## CdIrNiGa (F-43m)
DFT-LDA results
formation energy: -0.1 eV/atom

## Lu1 N2 Y1 (P-3m1), at 12 GPa
r²SCAN results
volume: 13 Å³/atom

## Cd1 Mg5 S1 Se5 (P3m1)
PET-MAD-S 1.6 (machine-learned potential) results
elastic constant C44: 15.80 GPa
Poisson's ratio (Hill average): 0.340
longitudinal speed of sound in a polycrystal: 4.566 km/s
transverse speed of sound in a polycrystal: 2.246 km/s
elastic Debye temperature: 252.9 K

## Ge3 Sn1 (P-4m2)
r²SCAN results
volume: 26 Å³/atom

## Cd1 Pb3 S4 (Pmn2₁)
PET-MAD-S 1.6 (machine-learned potential) results
remark: without LO-TO splitting
highest zone-center phonon frequency: 256 cm-1

## 4H-SiC, +1.5% shear strain between [1-100] and [11-20]
HSE results
mean electron effective mass: 0.35 m_e
expt.: unstrained SiC (4H, P63mc): electron mass 0.4 m_e (per valley with 3 valleys, used for Richardson constant on (0001))

## Co1 Ni3 Pt4 Si4 (Pm), +3% biaxial strain in the (001) plane
GGA-PBEsol results
density of states within about 0.4 eV of the Fermi level: 0.344 states/eV per atom
energy relative to the unstrained cell: 19.14 meV/atom
mean in-plane stress, positive in tension: 7.899 GPa

## Sn5Se2Te3 (Immm)
r²SCAN results
volume: 30 Å³/atom

## Fe1 Lu2 O4 (I4/mmm)
rMS-RPBEl results
formation energy: -2.3 eV/atom

## C₆H₁₂N₄O₈Si (P-1)
MACE-MPA-0+D3(BJ) (machine-learned potential) results
remark: doubtful: it relaxed to a cell whose proportions differ from the given one's by over 8%
formation energy: -0.5 eV/atom

## Ag6 Al1 In3 (Cm)
DFT-LDA results
remark: doubtful
density of states within about 0.2 eV of the Fermi level: 0.302 states/eV per atom

## Hf3PtSe8 (P1), -1% biaxial strain in the (001) plane
HSE06+D3 results
calculated band gap: 1.0 eV

## Mo14 Nb1 Ti1 (Cmmm)
GGA-PBEsol results
volume: 15 Å³/atom

## Co1 Ni1 Y2 (P4/mmm)
r²SCAN results
formation energy: -0.2 eV/atom

## C4Te6 (P21/c)
PET-OMAD-S+D3(BJ) (machine-learned potential) results
remark: without LO-TO splitting
highest zone-center phonon frequency: 1471 cm-1

## Rb2LaBiSe4 (P2/m), at 1 GPa
r²SCAN results
remark: doubtful
mean electron effective mass: 0.35 m_e

## In5AlP4Sb2 (Pmm2)
PET-OMat-S (machine-learned potential) results
formation energy: -0.2 eV/atom

## N2 Sc1 Y1 (C2), -2% biaxial strain in the (010) plane
GGA-PBEsol results
calculated band gap: 0.0 eV

## Mg3 Ni4 Sr2 Zn3 (P6/mmm)
GGA-PBEsol results
density of states within about 0.4 eV of the Fermi level: 0.514 states/eV per atom
shear modulus (Hill average): 34.80 GPa
Young's modulus (Hill average): 88.98 GPa
energy relative to the Cmmm order: 8.768 meV/atom
Poisson's ratio (Hill average): 0.278
longitudinal speed of sound in a polycrystal: 4.664 km/s

## Ag1 Au1 (I4₁/amd), started as Fddd
WC results
volume: 17 Å³/atom

## As5 Ga3 In2 (Imm2)
GGA-PBEsol results
volume: 25 Å³/atom

## C5 Ge1 Si10 (P3m1), at 16 GPa
r²SCAN results
density of states within about 0.4 eV of the Fermi level: 0.228 states/eV per atom

## Co3 Fe1 Ni2 (P3m1)
GGA-PBEsol results
volume: 11 Å³/atom

## MgAl2SnO6 (P-3m1)
LAK results
onset of strong absorption (10 per μm): 5.654 eV
reflectance at 589 nm: 8.369 %
refractive index at 589 nm: 1.813
extinction coefficient at 589 nm: 0.040
refractive index at 193 nm: 1.929
extinction coefficient at 193 nm: 0.241